Ca3 Pd1 Pt2 Sr1 in #160 by SOGGA11 -> formation enthalpy -0.59 eV atom⁻¹
Ru2 Si1 W1 in #123 by MVS -> average DOS within approximately ±0.2 eV of the Fermi level 0.525 states/eV per atom, average vF 5.679 10⁵ m/s
Cd1 Sb2 in #164 by GGA-PBEsol -> average DOS within approximately ±0.2 eV of the Fermi level 0.418 states/eV per atom, Hill-averaged shear modulus GH 20.37 GPa, Young's modulus E in the Hill approximation 53.93 GPa, elastic tensor component C11 83.73 GPa, elastic tensor component C12 28.01 GPa, elastic tensor component C13 42.11 GPa
Ba3 Ge2 Mg1(010) surface in #72, film thickness 7.7 Å by BEEF-vdW (remark: doubtful: it includes the strain energy of another functional's geometry) -> surface energy σ 0.40 J/m^2